First-principles data

We ran r²SCAN+rVV10 on Ca₂InS₂I₃ (C2/m, monoclinic) and found that its D_calc is 3.88 g cm⁻³ and its cohesive energy is 3.75 eV/atom.
We ran vdW-DF3-opt2 on sodium silver aluminum phosphide (Na₂AgAlP₂) (Ibam, orthorhombic) and found that its D_calc is 3.46 g cm⁻³ and its energy relative to competing phases is -5 meV atom⁻¹.
We ran r2SCAN on Na₇(HPO₄)₂(PO₄) (Pmn2₁, orthorhombic) and found that its D_calc is 2.43 g cm⁻³, its energy relative to competing phases is 43 meV atom⁻¹ and its cohesive energy is 4.55 eV/atom.
As measured, SnNbS2 (P63/mmc) has a density of 5.51 g/cm³ (X-ray density, X-ray powder diffraction). When tin niobium sulfide (SnNbS₂) (P6₃/mmc, hexagonal) is calculated with r²SCAN+rVV10, the D_calc is 5.48 g cm⁻³, the energy relative to competing phases is -20 meV atom⁻¹, the cohesive energy is 5.11 eV/atom and the electronic DOS g(E_F) is 0.27 per eV per atom.